Simulation summary

Within HSE06, La substituting for Ca in BaCaZnSe3 (Cmcm) (1 of 6 replaced) is found to have an energy of substitution of 0.4 eV. Within PET-OMat-S (machine-learned potential), Mn substituting for In in InBi (P4/nmm) (1 in 16) is found to have an energy of substitution of 1.2 eV. Au substituting for Al in D019 trititanium aluminide (1 of 6 replaced) was studied in LAK (remark: doubtful: it includes the strain energy of another functional's geometry), where its energy of substitution equals 0.8 eV. Within r2SCAN+rVV10, Co substituting for Cu in stannite-type copper cadmium tin selenide (1 of 8 replaced) is found to have an energy of substitution of 0.7 eV. Within r2SCAN, Ag substituting for Au (5-fold site) in La2IrAu3Ga4 (C222) (1 of 9 replaced) is found to have an energy of substitution of 1.0 eV. N substituting for S (site 3 of 4) in Ca2GeS4 (P2_1) (1 of 16 replaced) was studied in BEEF-vdW (remark: doubtful: it includes the strain energy of another functional's geometry), where its energy of substitution equals 3.0 eV. Within r2SCAN+D3(BJ), S substituting for P (site 4 of 8) in Ga5Al3P8 (Cm) (1 in 16) is found to have an energy of substitution of 0.5 eV. Within optB88-vdW, La substituting for Sc in ScAgZn2 (Fm-3m) (1 of 8 replaced) (remark: doubtful: it includes the strain energy of another functional's geometry) is found to have an energy of substitution of 0.4 eV.